Computed values

the gas-phase protolysis Al(CH3)2Cl + CH3SH → Al(CH3S)(CH3)2 + HCl was studied in ωB97X-D3(BJ), where its d(Al–S) of the new bond in the first product equals 2.18 Å, its BO_Mayer(Al–S) of the new bond in product 1 equals 1.20, its Hirshfeld stockholder charge on the first product's aluminum atom equals 0.52 e, its length of the new hydrogen–chlorine bond in the second reaction product equals 1.28 Å and its Mayer bond order of the second product's new hydrogen–chlorine bond equals 0.99.